PBE gives monoclinic MgCd₅S₃Te₃ [No. 6] (ε_biax = +3.6% in the (001) plane, all other strains zero) a computed bandgap energy of 0.53 eV.

r2SCAN+rVV10 predicts that monoclinic NbMo₃S₇Se [No. 6] (ε_biax = +3% in the (001) plane) has a computed bandgap energy of 0.00 eV.

HSE06 gives gamma-germanium(IV) nitride a computed bandgap energy of 3.18 eV.

WC predicts that trigonal Mg₂CdZn₃Se₆ [No. 156] has a computed bandgap energy of 1.16 eV.

PBEsol predicts that tetragonal ordered In₀.₅Ga₂.₅AsN₄ [No. 111] has a computed bandgap energy of 0.00 eV.

LAK predicts that orthorhombic FeSbAs [No. 31] (ε_biax = -0.5% in the (001) plane) has a computed bandgap energy of 0.37 eV.

LDA gives tetragonal Nb₂SiC [No. 123] a computed bandgap energy of 0.00 eV.

HSE06 predicts that hexagonal WSn₃Te₈ [No. 187] (fixed WMo₃Te₈ cell) has a computed bandgap energy of 0.00 eV.